Calculated properties

At the r2SCAN level, Ba<sub>3</sub>CdSb<sub>2</sub>O<sub>9</sub> in P-3m1, no. 164 shows a hole effective mass in the ab plane of 1.9 m₀ and a hole effective mass along the c axis of 4.6 m₀. At the r2SCAN+rVV10 level, hörnesite (Mg<sub>3</sub>(AsO<sub>4</sub>)<sub>2</sub>·8H<sub>2</sub>O) shows an effective mass of holes at 4° to the c-axis of 15 m₀, a m<sub>h</sub>* (4° from a*) of 24 m₀ and a hole effective mass along the b axis of 32 m₀. At the r2SCAN level, LuIn(BO<sub>3</sub>)<sub>2</sub> in R-3, no. 148 shows a hole effective mass in the ab plane of 1.3 m₀ and a hole effective mass along the c axis of 3.1 m₀. At the r2SCAN+U level, NiV<sub>3</sub>O<sub>8</sub> in P1, no. 1 shows a hole effective mass m<sub>h</sub>* at 4° from [100] of 1.5 m₀, an effective mass of holes at 34° to the c-axis of 14 m₀ and an effective mass of holes at 34° to the ac-plane normal of 28 m₀. At the r2SCAN level, Na2MgScF7 in Imma shows an a-axis hole effective mass of 12 m₀, a hole effective mass along the b axis of 15 m₀ and a hole effective mass along the c axis of 27 m₀. According to r2SCAN+rVV10, RbLiReCl<sub>6</sub> in P-31c, no. 163 has a hole effective mass in the ab plane of 5.3 m₀ and a hole effective mass along the c axis of 13 m₀. According to r2SCAN+rVV10, C<sub>6</sub>H<sub>2</sub>Cl<sub>3</sub>NO<sub>2</sub> in P-1, no. 2 has a hole effective mass along the b axis of 2.0 m₀ and a hole effective mass m<sub>h</sub>* at 7° from [100] of 12 m₀. According to r2SCAN, Sr7ZrN6 in Pbcn has a hole effective mass along the b axis of 6.7 m₀, an a-axis hole effective mass of 9.4 m₀ and a hole effective mass along the c axis of 17 m₀.